DFT results

Compound	Space group	Theory	Result
SrZrN2 (strontium zirconium nitride)	I-42d	r2SCAN	average partial charge on strontium by Bader partitioning 1.48 e; average partial charge on zirconium by Bader partitioning 2.22 e; average partial charge on nitrogen by Bader partitioning -1.85 e
Sc4TiN4 (scandium titanium nitride)	I4/m	HSE06	calculated VBM–CBM gap 0.00 eV